| formula | symmetry | case | theory | remark | result |
|---|---|---|---|---|---|
| BiAg3S3 | No. 161 | mobile holes (h⁺) | r2SCAN + SOC | The undoped crystal's own electrons and holes change the coefficient by 10 μV/K or more up to 10¹⁸ per cm³ at 900 K, and the second set's often at heavier doping and lower temperature too. Those values hang on the gap, and on giving electrons and holes the same relaxation time. r2SCAN usually makes a gap too narrow. HSE06 gives these bands a gap of 1.28 eV | largest ratio of power factor to scattering time at room temperature 3.0 ×10¹⁰ W/(m K² s); largest ratio of power factor to scattering time at 600 K 8.3 ×10¹⁰ W/(m K² s); largest ratio of power factor to scattering time at 900 K 14 ×10¹⁰ W/(m K² s) |
| ZnTe | P6422 | electrons | HSE06 + SOC | - | largest ratio of power factor to scattering time at room temperature 6.7 ×10¹⁰ W/(m K² s); largest ratio of power factor to scattering time at 600 K 27 ×10¹⁰ W/(m K² s); largest ratio of power factor to scattering time at 900 K 54 ×10¹⁰ W/(m K² s) |
| LiKSi2O5 | No. 4 | electrons as charge carriers | r2SCAN + SOC | - | largest ratio of power factor to scattering time at room temperature 3.0 ×10¹⁰ W/(m K² s); largest ratio of power factor to scattering time at 600 K 8.3 ×10¹⁰ W/(m K² s); largest ratio of power factor to scattering time at 900 K 15 ×10¹⁰ W/(m K² s) |
| MoBa3O6 | No. 12 | electrons as charge carriers | HSE06 + SOC | - | (PF/τ)_max (300 K, abs(S) ≥ 100 μV/K) 10 ×10¹⁰ W/(m K² s) |
| BaCl2·H2O | No. 62 | electrons as charge carriers | r2SCAN + SOC | - | largest ratio of power factor to scattering time at room temperature 4.4 ×10¹⁰ W/(m K² s); largest ratio of power factor to scattering time at 600 K 13 ×10¹⁰ W/(m K² s); largest ratio of power factor to scattering time at 900 K 22 ×10¹⁰ W/(m K² s) |
| Ba6HfO8 | Fm-3m | electrons | r2SCAN + SOC | - | largest ratio of power factor to scattering time at room temperature 8.2 ×10¹⁰ W/(m K² s); largest ratio of power factor to scattering time at 600 K 26 ×10¹⁰ W/(m K² s); largest ratio of power factor to scattering time at 900 K 49 ×10¹⁰ W/(m K² s) |
| Zn2SrBaF8 | No. 82 | mobile holes (h⁺) | r2SCAN + SOC | The holes are so heavy that they may hop rather than move in bands, which the calculation assumes | largest ratio of power factor to scattering time at room temperature 4.5 ×10¹⁰ W/(m K² s); largest ratio of power factor to scattering time at 600 K 4.4 ×10¹⁰ W/(m K² s); largest ratio of power factor to scattering time at 900 K 4.0 ×10¹⁰ W/(m K² s) |
| pyrochlore calcium pyroniobate | - | electrons as charge carriers | HSE06 + SOC | - | largest ratio of power factor to scattering time at room temperature 6.1 ×10¹⁰ W/(m K² s); largest ratio of power factor to scattering time at 600 K 17 ×10¹⁰ W/(m K² s); largest ratio of power factor to scattering time at 900 K 27 ×10¹⁰ W/(m K² s) |
| RuNbP | No. 62 | electrons as charge carriers | HSE06 + SOC | - | largest ratio of power factor to scattering time at room temperature 0.21 ×10¹⁰ W/(m K² s); largest ratio of power factor to scattering time at 600 K 0.50 ×10¹⁰ W/(m K² s); largest ratio of power factor to scattering time at 900 K 0.86 ×10¹⁰ W/(m K² s) |
| BWO | No. 41 | mobile holes (h⁺) | HSE06 + SOC | - | largest ratio of power factor to scattering time at room temperature 14 ×10¹⁰ W/(m K² s); largest ratio of power factor to scattering time at 600 K 22 ×10¹⁰ W/(m K² s); largest ratio of power factor to scattering time at 900 K 26 ×10¹⁰ W/(m K² s) |
| Cu2Sr2S3 | No. 12 | mobile holes (h⁺) | r2SCAN + SOC | The undoped crystal's own electrons and holes change the coefficient by 10 μV/K or more up to 10¹⁸ per cm³ at 900 K, and the second set's often at heavier doping and lower temperature too. Those values hang on the gap, and on giving electrons and holes the same relaxation time. r2SCAN usually makes a gap too narrow. HSE06 gives these bands a gap of 1.84 eV | largest ratio of power factor to scattering time at room temperature 15 ×10¹⁰ W/(m K² s); largest ratio of power factor to scattering time at 600 K 35 ×10¹⁰ W/(m K² s); largest ratio of power factor to scattering time at 900 K 50 ×10¹⁰ W/(m K² s) |
| CsNa2Be6B5O15 | No. 5 | electrons as charge carriers | r2SCAN + SOC | - | largest ratio of power factor to scattering time at room temperature 3.2 ×10¹⁰ W/(m K² s); largest ratio of power factor to scattering time at 600 K 8.4 ×10¹⁰ W/(m K² s); largest ratio of power factor to scattering time at 900 K 14 ×10¹⁰ W/(m K² s) |